Within TASK, an O vacancy with added H near the interface of amorphous HfO2 on amorphous SiO2 (2.7 Å into the amorphous HfO2 from interface 1) (remark: one site in one model; a metastable level in HSE06; the passivant doesn't stay bonded at the defect; a nearby site is lower; a lower state of another sort isn't counted; the same calculation in HSE06 missed its lab check) is found to have a trap energy E$_{T}$ − E$_{V}$ for the +3/+2 transition, with respect to the a-HfO$_{2}$ valence band of 3.48 eV. V_O with added N near the a-HfO$_{2}$/a-Al$_{2}$O$_{3}$ interface (0.1 Å into the amorphous Al2O3 from interface 1) was studied in HSE (remark: one site in one model; a metastable level; this method missed its lab check), where its trap energy E$_{T}$ − E$_{V}$ for the +1/0 transition, with respect to the a-HfO$_{2}$ valence band equals 2.68 eV.